Relaxed structures from a DFT study of Sb on Al's site at the Al core of the 30° Shockley partial in AlSb (F-43m)

They can include metastable forms and reference structures, such as a clean host or a free molecule. Learned potentials proposed many of the starting structures, and made any amorphous part.

The defect in the dipole's cell (Al287Sb289, charge +1, net moment 1 μB), relaxed in r2SCAN:
576
Lattice="23.3494 -21.4254 1.0394 22.1577 21.4254 -0.9375 0 0 17.4789" pbc="T T T"
Sb 13.61 10.252 -0.394
Al 16.152 11.132 -0.262
Al 31.29 11.134 -0.335
Sb 18.728 6.684 -0.208
Sb 26.302 6.668 -0.173
Al 21.256 7.564 -0.172
Al 28.814 7.556 -0.231
Sb 21.228 10.238 -0.19
Sb 28.786 10.226 -0.242
Al 23.752 11.123 -0.186
Sb 16.182 13.815 -0.236
Sb 23.755 13.798 -0.15
Al 18.723 14.697 -0.16
Al 26.273 14.688 -0.184
Sb 23.861 3.104 -0.082
Al 18.797 4.012 -0.134
Al 26.372 3.997 -0.104
Sb 18.794 17.375 -0.07
Sb 26.3 17.363 -0.102
Al 21.334 18.283 -0.045
Sb 14.117 -0.489 0.136
Al 23.986 0.433 0.054
Al 16.571 0.457 0.051
Al 14.14 -3.171 0.298
Al 29.245 -3.133 0.278
Sb 31.905 -7.567 0.434
Sb 34.456 -3.919 0.45
Al 11.683 -6.871 0.495
Al 34.437 -6.624 0.541
Sb 11.711 -4.242 0.504
Sb 9.135 -7.637 0.637
Al 6.645 -3.152 0.767
Al 37.021 -3.072 0.909
Sb 6.702 -0.459 0.927
Al 4.256 0.486 1.037
Sb 44.905 -0.462 1.153
Al 42.409 0.451 1.22
Sb 4.614 3.142 1.314
Sb 37.177 -0.408 1.351
Al 7.182 4.012 1.392
Sb 7.24 6.691 1.496
Al 37.576 4.093 1.615
Sb 37.62 6.748 1.649
Al 9.791 7.547 1.706
Sb 12.44 3.074 1.827
Sb 35.078 3.243 1.815
Al 32.584 7.6 1.79
Sb 32.569 10.263 1.818
Al 12.343 11.168 1.769
Sb 14.91 6.684 1.872
Sb 30.085 6.68 1.944
Sb 17.428 10.247 1.935
Sb 10.439 -0.673 1.992
Al 14.967 4.006 1.956
Al 30.138 4.009 2.028
Sb 22.521 6.672 2.022
Al 17.446 7.569 1.962
Al 25.041 7.557 2.012
Sb 25.009 10.229 1.996
Al 19.962 11.129 1.992
Al 27.526 11.114 1.951
Sb 19.979 13.807 2.027
Sb 27.52 13.784 1.983
Al 22.507 14.697 2.045
Sb 20.07 3.114 2.075
Sb 27.636 3.107 2.087
Al 22.591 3.999 2.092
Sb 22.563 17.374 2.133
Al 25.087 18.281 2.11
Sb 32.718 -0.459 2.176
Al 27.748 0.435 2.24
Al 22.931 -17.387 2.349
Sb 17.726 -0.451 2.297
Sb 25.254 -0.465 2.252
Al 12.821 0.447 2.253
Al 20.232 0.446 2.254
Sb 20.411 -18.296 2.385
Sb 22.995 -14.713 2.435
Al 25.524 -13.823 2.449
Sb 22.916 -4.019 2.384
Al 17.873 -3.124 2.406
Al 25.435 -3.134 2.396
Al 17.976 -13.801 2.498
Sb 17.975 -11.134 2.527
Sb 25.545 -11.147 2.483
Al 28.078 -10.263 2.534
Al 20.492 -10.248 2.481
Sb 20.464 -7.577 2.466
Sb 28.066 -7.586 2.508
Al 15.417 -6.709 2.546
Al 22.984 -6.691 2.453
Sb 15.374 -4.034 2.498
Sb 30.551 -4.018 2.499
Al 30.598 -6.695 2.593
Al 10.399 -3.286 2.615
Al 33.074 -3.086 2.561
Al 35.042 0.708 2.629
Sb 33.165 -11.182 2.697
Al 12.933 -10.294 2.666
Sb 12.919 -7.631 2.704
Sb 35.714 -7.559 2.753
Al 7.872 -6.759 2.835
Sb 7.886 -4.095 2.9
Al 38.263 -6.704 2.979
Al 8.167 0.457 2.997
Sb 38.326 -4.023 3.064
Al 40.889 -3.143 3.161
Sb 3.089 -0.462 3.228
Al 0.599 0.46 3.286
Sb 41.153 -0.472 3.38
Al 38.658 0.405 3.479
Sb 8.505 3.082 3.56
Sb 38.81 3.104 3.736
Al 11.08 3.911 3.945
Sb 11.075 6.615 3.92
Al 36.363 7.616 3.854
Al 33.857 4.179 4.001
Sb 33.827 6.816 3.986
Al 13.609 7.553 4.034
Sb 13.611 10.249 3.978
Al 31.307 11.132 4.024
Al 28.824 7.571 4.133
Sb 28.793 10.24 4.125
Al 16.151 11.134 4.11
Sb 16.175 13.818 4.136
Sb 16.252 3.114 4.183
Sb 31.418 3.107 4.19
Al 18.787 4.002 4.241
Sb 18.72 6.677 4.163
Sb 26.312 6.674 4.195
Al 21.25 7.561 4.199
Sb 21.228 10.237 4.178
Al 23.753 11.126 4.184
Sb 23.766 13.803 4.217
Al 18.716 14.697 4.214
Al 26.288 14.696 4.185
Sb 23.865 3.109 4.288
Al 26.374 4.002 4.264
Sb 18.778 17.375 4.307
Sb 26.344 17.375 4.263
Al 21.315 18.281 4.33
Sb 21.518 -0.455 4.434
Sb 29.009 -0.462 4.442
Al 24.015 0.44 4.428
Al 31.508 0.413 4.38
Al 16.403 0.45 4.449
Sb 24.174 -18.288 4.527
Al 26.71 -17.383 4.546
Al 19.154 -17.392 4.583
Sb 26.784 -14.708 4.638
Al 21.736 -13.819 4.628
Sb 24.254 -7.58 4.647
Sb 19.144 -4.019 4.589
Sb 26.721 -4.025 4.601
Al 21.653 -3.125 4.561
Al 29.245 -3.125 4.649
Sb 13.875 -0.471 4.563
Sb 19.217 -14.715 4.664
Al 29.324 -13.824 4.71
Sb 21.75 -11.143 4.663
Sb 29.359 -11.141 4.732
Al 16.719 -10.253 4.724
Al 24.275 -10.255 4.664
Sb 16.694 -7.585 4.716
Al 19.205 -6.691 4.653
Al 26.783 -6.699 4.679
Al 14.096 -3.141 4.672
Sb 14.212 -11.157 4.82
Sb 31.914 -7.558 4.801
Sb 34.481 -3.908 4.799
Al 31.9 -10.254 4.856
Al 11.624 -6.698 4.871
Al 34.448 -6.616 4.901
Sb 11.589 -4.002 4.888
Sb 9.13 -7.625 5.002
Al 6.711 -3.158 5.131
Sb 6.984 -0.476 5.236
Al 35.116 0.711 5.244
Al 37.067 -3.103 5.252
Al 4.457 0.455 5.365
Sb 44.836 -0.462 5.545
Al 42.344 0.455 5.61
Sb 37.44 -0.474 5.69
Sb 4.647 3.128 5.672
Al 7.202 4.004 5.741
Al 37.61 4.092 5.936
Sb 7.252 6.686 5.853
Sb 37.632 6.75 6.012
Sb 35.123 3.235 6.118
Al 9.797 7.549 6.067
Al 12.343 11.174 6.137
Sb 12.399 3.048 6.22
Sb 14.897 6.666 6.248
Al 32.571 7.636 6.193
Sb 32.563 10.29 6.206
Al 14.943 3.982 6.336
Sb 30.083 6.687 6.311
Al 17.436 7.559 6.333
Sb 17.425 10.238 6.303
Al 27.526 11.111 6.321
Sb 20.076 3.117 6.443
Al 30.137 4.013 6.351
Sb 22.523 6.674 6.39
Al 25.043 7.559 6.378
Sb 25.009 10.23 6.365
Al 19.96 11.123 6.36
Sb 19.983 13.801 6.392
Sb 27.514 13.78 6.359
Al 22.511 14.696 6.409
Sb 32.969 -0.388 6.513
Sb 27.638 3.109 6.453
Al 22.595 4.003 6.46
Sb 22.573 17.373 6.49
Al 25.096 18.286 6.464
Sb 17.749 -0.455 6.6
Sb 25.27 -0.46 6.632
Al 20.245 0.448 6.589
Al 27.771 0.437 6.613
Al 22.92 -17.384 6.72
Sb 20.395 -18.293 6.751
Sb 22.992 -14.709 6.805
Al 25.52 -13.812 6.82
Sb 20.467 -7.572 6.842
Al 22.987 -6.688 6.827
Sb 15.376 -4.038 6.839
Sb 22.921 -4.015 6.76
Al 17.875 -3.126 6.761
Al 25.44 -3.13 6.768
Al 12.664 0.428 6.806
Al 17.983 -13.795 6.862
Sb 17.98 -11.128 6.901
Sb 25.549 -11.136 6.852
Al 28.083 -10.25 6.906
Al 20.497 -10.244 6.854
Sb 28.081 -7.57 6.877
Al 15.424 -6.71 6.901
Sb 30.587 -3.989 6.859
Al 33.117 -3.042 6.904
Al 12.932 -10.288 7.002
Sb 12.922 -7.629 7
Al 30.616 -6.673 6.958
Sb 33.168 -11.179 7.063
Sb 35.712 -7.552 7.122
Al 7.867 -6.771 7.213
Al 10.373 -3.282 7.191
Sb 7.864 -4.11 7.306
Al 38.262 -6.704 7.357
Sb 38.318 -4.022 7.452
Al 40.878 -3.137 7.54
Sb 3.141 -0.455 7.518
Al 0.649 0.462 7.595
Al 8.005 0.485 7.554
Sb 10.37 -0.665 7.808
Sb 41.096 -0.46 7.794
Al 38.606 0.486 7.901
Sb 8.466 3.114 7.952
Sb 38.804 3.156 8.108
Al 36.364 7.628 8.21
Al 11.057 3.927 8.327
Al 33.853 4.079 8.308
Sb 11.066 6.627 8.293
Sb 33.852 6.744 8.339
Sb 13.61 10.254 8.347
Al 13.603 7.558 8.404
Al 31.289 11.141 8.402
Sb 16.273 3.115 8.549
Sb 31.389 3.14 8.545
Sb 18.727 6.686 8.532
Al 28.816 7.558 8.503
Sb 21.227 10.24 8.55
Sb 28.786 10.228 8.497
Al 16.154 11.129 8.478
Sb 16.185 13.811 8.502
Al 18.796 4.014 8.607
Al 26.376 4.001 8.63
Sb 26.303 6.671 8.565
Al 21.255 7.566 8.568
Al 23.752 11.125 8.554
Sb 23.755 13.8 8.59
Al 18.726 14.695 8.579
Al 26.273 14.689 8.556
Sb 26.3 17.364 8.638
Al 31.619 0.482 8.657
Sb 23.864 3.107 8.657
Sb 18.799 17.372 8.664
Al 21.34 18.282 8.693
Sb 21.481 -0.452 8.807
Sb 29.111 -0.448 8.777
Al 23.99 0.436 8.792
Al 16.567 0.459 8.793
Sb 24.188 -18.287 8.883
Al 26.723 -17.385 8.9
Al 21.641 -3.122 8.929
Sb 14.114 -0.489 8.877
Al 19.165 -17.382 8.956
Sb 19.222 -14.707 9.033
Sb 26.79 -14.709 8.997
Al 21.741 -13.813 8.999
Sb 21.758 -11.138 9.032
Al 24.282 -10.249 9.035
Sb 24.267 -7.573 9.016
Al 19.194 -6.686 9.024
Al 26.795 -6.688 9.046
Sb 19.129 -4.012 8.959
Sb 26.742 -4.012 8.968
Al 14.139 -3.17 9.038
Al 29.27 -3.116 9.008
Al 29.332 -13.832 9.072
Sb 29.362 -11.146 9.099
Al 16.709 -10.249 9.093
Sb 16.679 -7.578 9.089
Sb 14.191 -11.131 9.188
Al 31.9 -10.255 9.223
Sb 31.912 -7.557 9.17
Al 11.683 -6.869 9.235
Sb 11.71 -4.24 9.245
Sb 34.463 -3.907 9.17
Al 34.444 -6.616 9.273
Sb 9.134 -7.631 9.376
Al 6.645 -3.153 9.506
Al 37.033 -3.1 9.631
Sb 6.701 -0.459 9.668
Al 4.255 0.487 9.777
Sb 44.936 -0.465 9.886
Al 42.45 0.454 9.932
Sb 37.278 -0.43 10.051
Sb 4.614 3.143 10.053
Al 7.182 4.013 10.132
Sb 7.24 6.693 10.235
Al 37.61 4.109 10.321
Sb 37.631 6.762 10.376
Al 9.791 7.549 10.445
Sb 35.087 3.319 10.515
Al 32.576 7.628 10.527
Al 12.342 11.175 10.509
Sb 12.44 3.074 10.567
Sb 14.909 6.685 10.612
Sb 32.565 10.284 10.563
Sb 10.437 -0.672 10.734
Al 14.966 4.007 10.696
Al 30.145 4.011 10.747
Sb 30.088 6.683 10.681
Al 17.445 7.57 10.703
Al 25.041 7.559 10.75
Sb 17.428 10.248 10.677
Sb 25.009 10.231 10.735
Al 19.962 11.13 10.733
Al 27.527 11.115 10.69
Sb 27.52 13.785 10.723
Sb 20.071 3.115 10.814
Sb 27.644 3.109 10.819
Al 22.591 4.001 10.828
Sb 22.521 6.673 10.761
Sb 19.979 13.807 10.768
Al 22.507 14.698 10.786
Sb 32.778 -0.434 10.922
Al 27.797 0.439 10.934
Sb 22.563 17.375 10.875
Al 25.087 18.282 10.851
Sb 25.291 -0.459 10.97
Sb 17.725 -0.45 11.036
Al 12.819 0.448 10.994
Al 20.23 0.448 10.991
Sb 20.425 -18.293 11.109
Al 22.942 -17.383 11.083
Sb 22.925 -4.013 11.121
Al 17.874 -3.122 11.145
Al 25.446 -3.128 11.13
Al 35.134 0.757 11.117
Sb 23.002 -14.708 11.172
Al 17.987 -13.792 11.231
Al 25.529 -13.818 11.187
Sb 25.551 -11.14 11.222
Al 20.498 -10.242 11.219
Sb 20.47 -7.571 11.204
Sb 28.077 -7.575 11.247
Al 22.99 -6.686 11.191
Sb 15.374 -4.032 11.238
Sb 30.571 -4 11.237
Sb 17.981 -11.126 11.265
Al 28.084 -10.255 11.273
Al 15.419 -6.706 11.286
Al 30.61 -6.682 11.332
Al 33.102 -3.077 11.293
Sb 33.166 -11.177 11.435
Al 12.934 -10.287 11.406
Sb 12.92 -7.626 11.445
Al 10.399 -3.286 11.356
Sb 35.713 -7.548 11.494
Al 7.872 -6.759 11.577
Sb 7.886 -4.095 11.641
Al 38.268 -6.711 11.717
Al 8.165 0.457 11.738
Sb 38.335 -4.027 11.798
Al 40.902 -3.148 11.896
Sb 3.09 -0.461 11.971
Al 0.6 0.461 12.03
Sb 41.217 -0.479 12.097
Al 38.749 0.44 12.147
Sb 8.503 3.083 12.3
Sb 38.84 3.121 12.448
Al 36.373 7.614 12.584
Al 11.079 3.912 12.685
Al 33.822 4.204 12.687
Sb 11.075 6.616 12.659
Sb 33.827 6.835 12.721
Sb 13.61 10.251 12.717
Al 13.608 7.554 12.773
Al 31.305 11.135 12.772
Sb 16.253 3.114 12.922
Sb 31.404 3.113 12.933
Sb 18.721 6.677 12.903
Sb 26.312 6.673 12.932
Al 21.251 7.561 12.939
Al 28.823 7.57 12.87
Sb 21.228 10.237 12.919
Sb 28.793 10.239 12.865
Al 16.15 11.135 12.851
Al 23.753 11.126 12.924
Sb 16.174 13.821 12.879
Al 26.287 14.696 12.925
Sb 23.866 3.108 13.022
Al 18.787 4.002 12.98
Al 26.375 4 12.996
Sb 23.766 13.803 12.958
Al 18.716 14.698 12.956
Sb 26.343 17.376 13.004
Al 24.027 0.439 13.146
Al 31.486 0.423 13.109
Sb 18.775 17.377 13.051
Al 21.314 18.282 13.072
Sb 21.527 -0.455 13.163
Sb 28.998 -0.464 13.166
Al 16.403 0.45 13.188
Sb 24.173 -18.287 13.267
Al 19.187 -17.384 13.311
Al 26.71 -17.383 13.286
Sb 19.146 -4.019 13.326
Sb 26.725 -4.023 13.339
Al 21.655 -3.125 13.296
Sb 13.876 -0.471 13.303
Sb 19.226 -14.709 13.398
Sb 26.785 -14.707 13.377
Al 21.745 -13.814 13.365
Al 29.325 -13.822 13.449
Sb 21.753 -11.139 13.401
Al 24.278 -10.253 13.403
Sb 24.256 -7.578 13.385
Al 19.207 -6.69 13.391
Al 26.785 -6.698 13.417
Al 14.096 -3.141 13.412
Al 29.25 -3.127 13.387
Sb 29.361 -11.139 13.472
Al 16.721 -10.252 13.462
Sb 16.695 -7.585 13.455
Sb 31.915 -7.552 13.543
Sb 14.214 -11.159 13.559
Al 31.901 -10.25 13.595
Al 11.624 -6.698 13.612
Al 34.449 -6.609 13.647
Sb 11.589 -4.002 13.628
Sb 34.468 -3.888 13.557
Sb 9.129 -7.622 13.747
Al 6.711 -3.158 13.872
Sb 35.157 0.672 13.894
Al 37.065 -3.137 13.986
Sb 6.981 -0.475 13.978
Al 4.454 0.455 14.11
Sb 44.831 -0.461 14.291
Sb 37.649 -0.502 14.389
Al 42.338 0.457 14.361
Sb 4.644 3.128 14.413
Al 7.2 4.004 14.481
Sb 7.251 6.686 14.592
Al 37.688 4.096 14.667
Sb 35.149 3.353 14.82
Sb 37.638 6.752 14.751
Al 9.797 7.549 14.807
Al 32.57 7.621 14.943
Sb 32.564 10.279 14.949
Al 12.342 11.174 14.876
Sb 12.4 3.048 14.959
Sb 14.897 6.665 14.986
Sb 17.425 10.239 15.044
Al 14.944 3.981 15.074
Al 30.124 4.014 15.103
Sb 22.524 6.672 15.128
Sb 30.078 6.686 15.052
Al 17.436 7.559 15.073
Al 25.043 7.556 15.117
Sb 25.009 10.227 15.104
Al 19.96 11.123 15.1
Al 27.525 11.109 15.061
Sb 19.982 13.801 15.133
Sb 27.514 13.779 15.099
Al 22.51 14.696 15.15
Sb 20.077 3.114 15.18
Sb 27.628 3.107 15.19
Al 22.596 3.999 15.197
Sb 22.571 17.373 15.232
Al 25.095 18.286 15.205
Sb 17.755 -0.457 15.336
Al 20.253 0.446 15.323
Al 27.747 0.436 15.341
Sb 25.253 -0.465 15.361
Sb 32.706 -0.455 15.351
Sb 20.394 -18.291 15.494
Al 22.921 -17.386 15.462
Sb 22.99 -14.711 15.546
Sb 22.918 -4.018 15.497
Al 17.875 -3.128 15.499
Al 25.437 -3.134 15.505
Al 12.666 0.429 15.545
Al 17.994 -13.795 15.601
Al 25.518 -13.816 15.56
Sb 17.98 -11.129 15.64
Sb 25.544 -11.142 15.592
Al 28.077 -10.26 15.646
Al 20.497 -10.245 15.592
Sb 20.465 -7.574 15.581
Sb 28.068 -7.583 15.617
Al 15.423 -6.713 15.641
Al 22.985 -6.69 15.565
Sb 15.376 -4.04 15.578
Sb 30.561 -4.011 15.606
Al 12.933 -10.295 15.743
Sb 12.922 -7.635 15.739
Al 30.6 -6.692 15.703
Al 33.089 -3.08 15.685
Sb 33.167 -11.179 15.803
Sb 35.709 -7.551 15.866
Al 10.374 -3.282 15.93
Al 7.867 -6.77 15.955
Sb 7.864 -4.11 16.047
Al 38.257 -6.7 16.099
Sb 38.308 -4.013 16.207
Al 40.872 -3.137 16.286
Sb 3.132 -0.454 16.262
Al 0.636 0.461 16.346
Al 8.007 0.486 16.293
Sb 10.372 -0.665 16.547
Sb 41.063 -0.455 16.542
Al 38.573 0.507 16.735
Sb 8.466 3.114 16.691
Sb 38.8 3.169 16.876
Sb 11.066 6.627 17.032
Al 36.36 7.606 16.959
Al 11.057 3.927 17.066
Al 33.835 4.004 17.113
Sb 33.856 6.687 17.071
Al 13.604 7.556 17.143
Sb 16.274 3.114 17.288
Sb 31.352 3.117 17.296
Sb 21.478 -0.455 17.546
Sb 28.986 -0.472 17.546
Al 31.459 0.456 17.492
Sb 24.182 -18.289 17.628
Al 26.719 -17.387 17.642
Al 19.169 -17.383 17.704
Sb 26.787 -14.712 17.737
Al 21.738 -13.817 17.74
Sb 19.126 -4.017 17.699
Sb 26.721 -4.027 17.709
Al 21.639 -3.126 17.668
Sb 19.218 -14.709 17.778
Al 29.329 -13.836 17.812
Sb 29.358 -11.152 17.84
Sb 21.752 -11.143 17.773
Al 16.704 -10.259 17.834
Al 24.276 -10.256 17.775
Sb 16.676 -7.586 17.828
Sb 24.256 -7.582 17.756
Al 19.191 -6.691 17.764
Al 26.782 -6.7 17.788
Sb 14.187 -11.149 17.927
Al 31.897 -10.262 17.965
